First-principles data

| crystal | symmetry | system | method | theoretical maximum gap around the Fermi energy [eV] | theoretical highest occupied to lowest unoccupied eigenvalue gap [eV] |
|---|---|---|---|---|---|
| MgHg3Zn2S6 | No. 8 | selenium substituting for sulfur (next to 2 Hg and 2 Zn), 1 out of 18 | HSE06 | 1.776 | 1.776 |